r2SCAN gives Mo5Si3 (space group P63/mcm) a formation energy of -0.30 eV per atom. Experiment gives Mo5Si3 (I4/mcm) a formation enthalpy of -285 kJ/mol (298 K). r²SCAN+U predicts that Fe(SeO4)F (space group C2/c, monoclinic) has a mean Bader charge (Fe) of 2.10 e, a mean Bader charge (Se) of 3.05 e, a mean Bader charge (O) of -1.10 e and a mean Bader charge (F) of -0.74 e. r²SCAN+rVV10 gives RbLiOsBr6 (space group P312, trigonal) a Neel temperature of 14 K, a mean field temperature of 20 K, a Curie Weiss temperature of 18 K, a magnon bandwidth of 7.7 meV, a fastest magnon speed of 0.92 km/s and a slowest magnon speed of 0.37 km/s. r²SCAN shifted to the HSE06 gap predicts that Tm5As2O10Cl (space group C2/m) has a refractive index at long wavelengths of 2.00, an electronic permittivity of 4.00, a refractive index at 589 nm of 2.04, a birefringence at long wavelengths of 0.083, a birefringence at 589 nm of 0.090 and a Abbe number of 32.